DD-PBE0 on HSE06 geometries run on tetragonal SrTiO3 in I4/mcm, Na on Sr's site next to Na on Sr's site, charge -1, spin 1/2, about C1 symmetry, nucleus: Na with 8 O at 2.54 to 2.85 Å, part of the defect, 2.83 Å from the atom with the most spin (remark: this charge is never the stable one; some of the distortion may be the host's own) finished: ²³Na quadrupolar coupling constant CQ = 0.72 MHz, net unpaired spin inside the atomic Voronoi polyhedron = -0.001 electrons